r2SCAN meta-GGA run on ordered Ta0.5Nb0.5Zn [P4/mmm] finished: shortest Nb–Zn distance = 2.81 angstrom, shortest Ta–Zn distance = 2.81 angstrom
r2SCAN meta-GGA run on Pd5Pt5In2 [C2/m] finished: shortest Pd–Pt distance = 2.78 angstrom, nearest-neighbour spacing d(Pt–Pt) = 2.79 angstrom, shortest Pd–In distance = 2.80 angstrom
r2SCAN+rVV10 run on C4H5AgN4S2 [P-1] finished: shortest N–H distance = 1.03 angstrom, shortest C–H distance = 1.08 angstrom, shortest C–N distance = 1.18 angstrom, shortest C–S distance = 1.63 angstrom, shortest Ag–N distance = 2.33 angstrom
r2SCAN meta-GGA run on Ba2GaSi [Amm2] finished: shortest Ga–Si distance = 2.59 angstrom, shortest Ba–Si distance = 3.45 angstrom, shortest Ba–Ga distance = 3.46 angstrom
r2SCAN+rVV10 run on CsTi2Br9 [P2/c] finished: shortest Ti–Br distance = 2.37 angstrom, shortest Cs–Br distance = 3.70 angstrom
r2SCAN meta-GGA run on LaPd2In3 [P6/mmm] finished: shortest Pd–In distance = 2.81 angstrom, shortest La–Pd distance = 3.38 angstrom
r2SCAN meta-GGA run on Sc3AlO [Cmcm] finished: shortest Sc–O distance = 2.23 angstrom, shortest Sc–Al distance = 2.92 angstrom
r2SCAN+rVV10 run on C14H13Ag2NO5P2 [P-1] finished: shortest C–H distance = 1.08 angstrom, shortest C–N distance = 1.15 angstrom, nearest-neighbour spacing d(C–C) = 1.39 angstrom, shortest P–O distance = 1.49 angstrom, shortest Ag–N distance = 2.23 angstrom, shortest Ag–O distance = 2.27 angstrom
r2SCAN+rVV10 run on BaPd2Bi2 [P4/nmm] finished: shortest Pd–Bi distance = 2.75 angstrom, shortest Ba–Pd distance = 3.59 angstrom
r2SCAN meta-GGA run on Y6S5 [C2/m] finished: shortest Y–S distance = 2.72 angstrom
r2SCAN meta-GGA run on Ba8AgSn2 [C2/m] finished: shortest Ba–Sn distance = 3.52 angstrom, shortest Ba–Ag distance = 3.53 angstrom
r2SCAN+rVV10 run on Tl3InCr2Se6 [C2/m] finished: shortest Cr–Se distance = 2.57 angstrom, shortest In–Se distance = 2.72 angstrom, shortest Tl–Se distance = 3.19 angstrom
r2SCAN+rVV10 run on RbInAs [C2/m] finished: shortest In–As distance = 2.73 angstrom, shortest Rb–As distance = 3.38 angstrom
r2SCAN meta-GGA run on Y3O2(SeO3)2Cl [Pnma] finished: shortest Se–O distance = 1.67 angstrom, shortest Y–O distance = 2.20 angstrom, shortest Y–Cl distance = 2.98 angstrom
r2SCAN meta-GGA run on ScFeRh2 [Fm-3m] finished: shortest Fe–Rh distance = 2.68 angstrom, shortest Sc–Rh distance = 2.68 angstrom
r2SCAN meta-GGA run on LaRh3GeB [Cmcm] finished: shortest Rh–B distance = 2.05 angstrom, shortest Rh–Ge distance = 2.40 angstrom, shortest La–Rh distance = 2.95 angstrom